DFT results

Q: What does r2SCAN+rVV10 + transition-state theory with a kT/h prefactor give for Ge dangling bond back-bonded to two Ge and one O near the GeO2/Ge(001) interface (0.9 Å into the Ge from interface 1, total charge 0, reaction: Ge-H + H′2 → Ge-H′ + HH′) (remark: one path at one site in one model; an end point may not be fully relaxed; more than one step, with one saddle converged; not checked against measurements)?
A: The base-10 logarithm of the zero-point-corrected forward rate in s⁻¹ at 125 °C is -17.6 and the base-10 logarithm of the zero-point-corrected forward rate in s⁻¹ at 400 °C is -4.9.

Q: What does RPBE + transition-state theory with a kT/h prefactor give for a regular Si-O bond near the interface of HfO2/SiO2 on Si(001) (1.7 Å into the amorphous SiO2 from interface 1, the upper (001) face of Si against SiO2, total charge 0, reaction: among the atoms of Si-O + H2, a step that breaks Hf-H and H-H and forms O-H and Si-H) (remark: one path at one site in one model; a more direct path may be much lower; not checked against measurements)?
A: The base-10 logarithm of the zero-point-corrected forward rate in s⁻¹ at 125 °C is -24.0, the base-10 logarithm of the zero-point-corrected forward rate in s⁻¹ at 400 °C is -8.7, the zero-point-corrected log10 of the reverse reaction rate in s⁻¹ at 125 °C is 3.2 and the zero-point-corrected log10 of the reverse reaction rate in s⁻¹ at 400 °C is 7.4.

Task: estimate the RPBE + transition-state theory with a kT/h prefactor result for a Si dangling bond (three C back bonds) near the interface of SiO2 with the polar faces of 4H-SiC (0.8 Å into the 4H-SiC from interface 1, the Si face, (0001), of 4H-SiC against SiO2, total charge 0, reaction: Si-H → bare Si + H in a nearby bond) (remark: one path at one site in one model; the bonds that change differ from those named; the reactants have a lower arrangement; a lower spin state wasn't relaxed; the same calculation in HSE06 missed its lab check).
Answer: base-10 logarithm of the zero-point-corrected forward rate in s⁻¹ at 125 °C -35.8 and base-10 logarithm of the zero-point-corrected forward rate in s⁻¹ at 400 °C -15.7

Q: What does HSE06 + transition-state theory with a kT/h prefactor give for a near-interface dangling-bond defect on a Si atom bonded to three O atoms, in SiO2 on (001) silicon (model 2) (2.6 Å into the amorphous SiO2 from interface 1, total charge 0, reaction: Si-H + NH3 → Si-NH2 + H2) (remark: one path at one site in one model; an end point may not be fully relaxed; more than one step, with one saddle converged; not checked against measurements)?
A: The base-10 logarithm of the zero-point-corrected forward rate in s⁻¹ at 125 °C is -12.6, the base-10 logarithm of the zero-point-corrected forward rate in s⁻¹ at 400 °C is -1.9, the zero-point-corrected log10 of the reverse reaction rate in s⁻¹ at 125 °C is -17.1 and the zero-point-corrected log10 of the reverse reaction rate in s⁻¹ at 400 °C is -4.6.

Task: estimate the r2SCAN+rVV10 + transition-state theory with a kT/h prefactor result for a near-interface N dangling bond with three Ga back bonds for SiO2 on polar-oriented GaN (0.9 Å into the GaN from interface 2, the N face, (000-1), of GaN against SiO2, total charge 0, reaction: N• + H2 → N-H + H) (remark: one path at one site in one model; a higher saddle may be missing; not checked against measurements).
Answer: base-10 logarithm of the zero-point-corrected forward rate in s⁻¹ at 125 °C -2.0, base-10 logarithm of the zero-point-corrected forward rate in s⁻¹ at 400 °C 4.3, zero-point-corrected log10 of the reverse reaction rate in s⁻¹ at 125 °C -6.6 and zero-point-corrected log10 of the reverse reaction rate in s⁻¹ at 400 °C 1.6

Task: estimate the HISS + transition-state theory with a kT/h prefactor result for V_O near the a-HfO2/a-InGa3Zn2O8 interface (0.7 Å into the amorphous InGa3Zn2O8 from interface 2, total charge +1, reaction: H in the O vacancy → the vacancy + H on a nearby anion) (remark: one path at one site in one model; may include a change elsewhere in the stack; not checked against measurements).
Answer: base-10 logarithm of the zero-point-corrected forward rate in s⁻¹ at 125 °C -3.0 and base-10 logarithm of the zero-point-corrected forward rate in s⁻¹ at 400 °C 3.7

Task: estimate the HSE06+D3(BJ) + transition-state theory with a kT/h prefactor result for an O vacancy near the interface of amorphous HfO2 on single-layer WS2 (1.1 Å into the amorphous HfO2 from interface 1, total charge +1, reaction: H in the O vacancy → the vacancy + H on a nearby anion) (remark: one path at one site in one model; not checked against measurements).
Answer: base-10 logarithm of the zero-point-corrected forward rate in s⁻¹ at 125 °C -23.7, base-10 logarithm of the zero-point-corrected forward rate in s⁻¹ at 400 °C -8.5, zero-point-corrected log10 of the reverse reaction rate in s⁻¹ at 125 °C 6.1 and zero-point-corrected log10 of the reverse reaction rate in s⁻¹ at 400 °C 9.1

Task: estimate the HSE06 + transition-state theory with a kT/h prefactor result for model 2 of the a-SiO2/a-InGaZnO4 interface with a nearby oxygen vacancy (5.3 Å into the amorphous SiO2 from interface 2, total charge 0, reaction: Si-Si + H2 → Si-H + H-Si) (remark: one path at one site in one model; may include a change elsewhere in the stack; not checked against measurements).
Answer: base-10 logarithm of the zero-point-corrected forward rate in s⁻¹ at 125 °C -8.3, base-10 logarithm of the zero-point-corrected forward rate in s⁻¹ at 400 °C 0.6, zero-point-corrected log10 of the reverse reaction rate in s⁻¹ at 125 °C -29.8 and zero-point-corrected log10 of the reverse reaction rate in s⁻¹ at 400 °C -12.1

Task: estimate the HISS + transition-state theory with a kT/h prefactor result for a Si dangling bond (backed by two Ge and one Si) near the interface of HfO2/SiO2 on Si0.75Ge0.25(001) strained to Si (0.6 Å into the Si0.75Ge0.25 from interface 4, the lower (001) face of Si0.75Ge0.25 against SiO2, total charge 0, reaction: Si• + H2O → Si-OH + H) (remark: one path at one site in one model; the released atom ends up bonded, not free; may include a change elsewhere in the stack; not checked against measurements).
Answer: base-10 logarithm of the zero-point-corrected forward rate in s⁻¹ at 125 °C -1.1, base-10 logarithm of the zero-point-corrected forward rate in s⁻¹ at 400 °C 4.8, zero-point-corrected log10 of the reverse reaction rate in s⁻¹ at 125 °C -4.3 and zero-point-corrected log10 of the reverse reaction rate in s⁻¹ at 400 °C 2.9

Q: What does r2SCAN + transition-state theory with a kT/h prefactor give for a Si dangling bond back-bonded to three Si atoms near the Si2N2O/Si(001) interface (1.0 Å into the Si from interface 2, total charge +1, reaction: Si-H + H on an anion → bare Si + H2) (remark: one path at one site in one model; the H2 is bound to the site; the same calculation in HSE06 missed its lab check)?
A: The base-10 logarithm of the zero-point-corrected forward rate in s⁻¹ at 125 °C is 6.1 and the base-10 logarithm of the zero-point-corrected forward rate in s⁻¹ at 400 °C is 9.1.

Q: What does r2SCAN + transition-state theory with a kT/h prefactor give for V_O near the a-Al2O3/a-In3GaZn2O8 interface (1.7 Å into the amorphous In3GaZn2O8 from interface 2, total charge +1, reaction: H in the O vacancy → the vacancy + H on a nearby anion) (remark: one path at one site in one model; not checked against measurements)?
A: The base-10 logarithm of the zero-point-corrected forward rate in s⁻¹ at 125 °C is -5.5, the base-10 logarithm of the zero-point-corrected forward rate in s⁻¹ at 400 °C is 2.2, the zero-point-corrected log10 of the reverse reaction rate in s⁻¹ at 125 °C is -4.9 and the zero-point-corrected log10 of the reverse reaction rate in s⁻¹ at 400 °C is 2.6.

Task: estimate the HISS + transition-state theory with a kT/h prefactor result for a Ge dangling bond (backed by three Si) near the interface of SiO2 on relaxed Si0.75Ge0.25(001) (0.5 Å into the Si0.75Ge0.25 from interface 2, total charge +1, reaction: Ge-H + H on an anion → bare Ge + H2) (remark: one path at one site in one model; the same calculation in HSE06 missed its lab check).
Answer: base-10 logarithm of the zero-point-corrected forward rate in s⁻¹ at 125 °C 8.1, base-10 logarithm of the zero-point-corrected forward rate in s⁻¹ at 400 °C 10.3, zero-point-corrected log10 of the reverse reaction rate in s⁻¹ at 125 °C 10.4 and zero-point-corrected log10 of the reverse reaction rate in s⁻¹ at 400 °C 11.6